We ran TASK on near-interface Ge dangling bond (back bonds: 2 Ge, 1 O) in Al2O3 on Ge(001) (0.2 Å into the Ge from interface 2, the lower (001) face of Ge against Al2O3) (remark: one site in one model; shallow levels aren't counted) and found that its stable charge state at the Ge VBM is 1 e and its stable charge state at the Ge CBM is -1 e.
When a Ge dangling bond (backed by two Ge and one O) near the interface of GeO2 on Ge(001) (0.8 Å into the Ge from interface 1) is calculated with HISS (remark: one site in one model; shallow levels aren't counted), the stable charge state at the Ge VBM is 1 e and the stable charge state at the Ge CBM is -1 e.